First-principles data

r2SCAN run on monoclinic Eu2CmTaO6 (P2_1/c) finished: formation energy = -3.32 eV per atom
r2SCAN+rVV10 shifted to the HSE06 gap run on Ba3Sn2P4 (C2/c) finished: refractive index at long wavelengths = 3.56, electronic permittivity = 12.7, refractive index at 589 nm = 3.16, birefringence at long wavelengths = 0.759, birefringence at 589 nm = 0.556, onset of direct absorption at 1 per μm = 0.46 eV
r2SCAN run on cubic AgSc2S4 (Fd-3m) finished: nearest neighbours (Ag–S) = 2.49 Å, nearest neighbours (Sc–S) = 2.57 Å
r2SCAN+rVV10 run on orthorhombic CH3Cl3Sn (Pnma) finished: gap slope with pressure = -144 meV/GPa, calculated gap slope with log volume = 1.21 eV, calculated least direct gap slope with log volume = 1.21 eV, hydrostatic bulk modulus = 8.4 GPa
r2SCAN+rVV10 run on monoclinic Nb2WSeS5 (Cm) finished: states at the Fermi level = 0.57 per eV per atom
r2SCAN run on trigonal Sr3P2O2S6 (P-3m1) finished: distance to the next valence band = 0.30 eV
r2SCAN run on rhombohedral Zr3Ag2Al7 (R-3m) finished: permittivity at 633 nm (ε1) = 5.9, permittivity at 633 nm (ε2) = 23
r2SCAN+rVV10 shifted to the HSE06 gap run on ZrSnSe4 (Cmc21) finished: calculated onset above band gap = 0.48 eV, onset of direct absorption at 10 per μm = 2.10 eV, direct absorption at 589 nm = 10 per μm, efficiency of an ideal solar cell 0.5 μm thick by direct absorption = 19.7 %
r2SCAN run on tetragonal Sc12HfAl3 (P4/mmm) finished: site moments (Hf) = 0.20 μB
r2SCAN+U shifted to the HSE06 gap run on monoclinic NaCo2AlF8 (P2/m) finished: refractive index at long wavelengths = 1.45, electronic permittivity = 2.10, refractive index at 589 nm = 1.46, birefringence at long wavelengths = 0.032, birefringence at 589 nm = 0.033, Abbe number = 87
r2SCAN run on ScWB4 (P6/mmm) finished: absorption of a small sphere in water (400 to 700 nm) = 15 μm²/μm³, absorption of a small sphere in water (700 to 1350 nm) = 5.4 μm²/μm³
r2SCAN run on rhombohedral NiIr3B3 (R-3) finished: reflectance (450 nm) = 45 %, reflectance (550 nm) = 51 %, reflectance (633 nm) = 54 %, reflectance (650 nm) = 55 %
r2SCAN run on La2NiRh3Ga4 (P-4m2) finished: elastic constant (C11) = 147 GPa, elastic constant (C12) = 82.1 GPa, elastic constant (C13) = 113 GPa, elastic constant (C33) = 157 GPa, elastic constant (C44) = 34.0 GPa, elastic constant (C66) = 10.5 GPa
r2SCAN shifted to the HSE06 gap run on trigonal ZnO (P3m1) finished: refractive index at long wavelengths = 1.95, electronic permittivity = 3.82, refractive index at 589 nm = 2.08, birefringence at long wavelengths = 0.004, birefringence at 589 nm = 0.000, onset of direct absorption at 1 per μm = 2.46 eV [experiment: ZnO (P63mc): electronic permittivity 3.7; ZnO (zincite, P63mc): refractive index 2, size of the birefringence 0.016 (at 589 nm, uniaxial positive)]
r2SCAN+U run on monoclinic Mn3O2(BO3) (P2/m) finished: gap slope with pressure = 10.6 meV/GPa, calculated gap slope with log volume = -1.72 eV, calculated least direct gap slope with log volume = -1.72 eV, log moment slope with log volume = 0.17, hydrostatic bulk modulus = 163 GPa
r2SCAN+rVV10 run on Ca3MgSe4 (P4/mmm) finished: elastic constant (C11) = 104 GPa, elastic constant (C12) = 40.0 GPa, elastic constant (C13) = 23.2 GPa, elastic constant (C33) = 125 GPa, elastic constant (C44) = 31.8 GPa, elastic constant (C66) = 51.1 GPa
r2SCAN run on orthorhombic Ti2Rh5Ge (Pbam) finished: mean interband ε2 from 800 to 2500 nm = 32
r2SCAN run on PdAu6Zn2 (C2/m) finished: interband ε2 (3 eV) = 7.8, interband ε2 (5 eV) = 5.0
r2SCAN+rVV10 run on C12H12CuN12 (C2/c) finished: energy above hull = 306 meV/atom, cohesive energy = 4.81 eV/atom, density = 1.82 g/cm³
r2SCAN+U shifted to the HSE06 gap run on monoclinic LiCeSn2Br8 (P2/m) finished: onset of direct absorption at 1 per μm = 3.72 eV, calculated onset above band gap = 0.33 eV, onset of direct absorption at 10 per μm = 4.49 eV, direct absorption at 589 nm = 0.00 per μm, efficiency of an ideal solar cell 0.5 μm thick by direct absorption = 0.6 %
r2SCAN run on orthorhombic LuInO3 (Pnma) finished: electrons per atom (filled shells, In 5p) = 0.7, band centre from the valence band top (filled shells, In 5p) = -3.00 eV, electrons per atom (filled shells, O 2p) = 5.0, band centre from the valence band top (filled shells, O 2p) = -1.87 eV
r2SCAN run on orthorhombic Ba3NbF10 (Cmcm) finished: shear modulus = 28.2 GPa, Young's modulus = 74.2 GPa, Poisson ratio = 0.32, density = 5.26 g/cm³, hydrostatic bulk modulus = 67.2 GPa, universal anisotropy index = 0.07
r2SCAN run on monoclinic Bi4MnS7 (C2/m) finished: largest spin moment within a sphere = 4.30 μB
HSE06 run on orthorhombic CuNi2SeS2 (Cmc2_1) finished: calculated band gap = 0.00 eV